Calculations on Pt(NH3)3(OH)⁺ (aq) (singlet with a square-planar ligand arrangement) with ωB97M-V/SMD//B3LYP-D4 with no outer waters yield a lowest Wiberg bond order from Pt to ammonia of 0.41, a highest Wiberg bond order from Pt to ammonia of 0.42 and a Wiberg bond order from Pt to hydroxide of 0.46.